Simulation summary

We ran r²SCAN+rVV10 on PtSi2Sr [Cmcm] and found that its magnetic moment per atom is 0.00 μB/atom.
When CGaTiV [P-3m1] is calculated with r²SCAN, the magnetic moment per atom is 0.00 μB/atom.
When TaGa [P213] is calculated with r²SCAN, the magnetic moment per atom is 0.00 μB/atom.
When O40Sn15TiZn8 [Cm] is calculated with r²SCANh, the magnetic moment per atom is 0.00 μB/atom.
We ran HSE on Ba8ZrTi7O24 [I4mm] and found that its magnetic moment per atom is 0.00 μB/atom.
We ran r²SCAN on Pt7Rh [Fm-3m] and found that its magnetic moment per atom is 0.42 μB/atom.
We ran r²SCAN+rVV10 on wurtzite magnesium telluride and found that its magnetic moment per atom is 0.00 μB/atom.
We ran r²SCAN+rVV10 on ordered Hg0.25Zn0.75Se [Pmn2_1] and found that its magnetic moment per atom is 0.00 μB/atom.